| Crystal | System | Theory | Remark | Segregation energy from the film's middle (negative if favorable) [eV per La] |
|---|---|---|---|---|
| freestanding ZrO₂ membrane with (010) faces and 6 cation layers, derived from the polar oIII polymorph (Pca2_1) | polar axis c, 2×1 cell, bare, 1 La for Zr and 1 interstitial H per 54 Å² cell, dopants in the outermost cation layer | one-shot HSE06 on r2SCAN+rVV10 orbitals and geometries | the same calculation in r2SCAN+rVV10 missed its lab check; the doped film is only metastable with the dopants in the middle | -1.692 |